At the DFT-PBEsol level, LaIr3Cu2 (space group P6/mmm) shows a basal-plane ρλ of 15.83 10⁻¹⁶ Ω m², a ρ × λ parallel to the c axis of 12.01 10⁻¹⁶ Ω m², a ν_VRH of 0.317, a longitudinal sound speed in the polycrystalline material of 4.704 km/s, a transverse sound velocity vt of the polycrystalline aggregate of 2.433 km/s and a Debye temperature (elastic) of 319.4 K.
At the revTPSS level, Re2NiSn3 (space group Cmmm) shows an electronic density of states near the Fermi level (within about 0.4 eV) of 0.535 states/eV per atom.